Computed values

r2SCAN meta-GGA predicts that Ta5Nb4Pt (space group P4/mmm, No. 123) has an unscreened Drude plasma frequency ħω_p of 5.85 eV, a minimum Drude plasma frequency over polarization directions of 4.57 eV, an energy of the lowest plasmon mode of 21.77 eV, a plasmonic figure of merit −ε′/ε″ at 633 nm of 0.45, a solar absorptance of an opaque sample of 32 % and a luminous transmittance of a 10 nm thick film of 26 %.
r2SCAN meta-GGA predicts that LaNi2Al2 (space group Fddd, No. 70) has an unscreened Drude plasma frequency ħω_p of 3.23 eV, a minimum Drude plasma frequency over polarization directions of 2.90 eV, an energy of the lowest plasmon mode of 13.88 eV, a plasmonic figure of merit −ε′/ε″ at 633 nm of 0.25, a solar absorptance of an opaque sample of 41 % and a luminous transmittance of a 10 nm thick film of 33 %.